Within r2SCAN+rVV10, non-crystalline Sb40As21Si9Se30 (remark: a learned potential made the glass; this method failed its lab check; its conductivities tend to be low) is found to have a Allen-Feldman thermal conductivity (600 K) of 0.147 W/(m K).
Within r2SCAN meta-GGA, amorphous Fe65P18Zr12Co5 (remark: a learned potential made the glass; this method failed its lab check) is found to have a vibrational thermal conductivity at 300 K of 0.73 W/(m K).